At the GW (G₀W₀@r2SCAN) level, Ag3Sc(PO4)2 (C2/m, #12) shows a computed bandgap energy of 3.87 eV.

According to r²SCAN, Sc2RuCu2 intermetallic (I4/mmm, #139) has a wavelength at the reflectance minimum of 440 nm and a reflectance at the dip of 40 %.

According to r²SCAN, Y2Zn16In (R3m) has a L* (CIELAB colour) of 84, an a* of -1, a colour coordinate b* of -5 and a C* of 5.

According to r²SCAN, ScPd2In7 intermetallic (I4/mmm, #139) has an absolute value of eQV_zz/h at the palladium nucleus of 19.7 MHz and a highest NQR transition frequency for Pd of 5.91 MHz.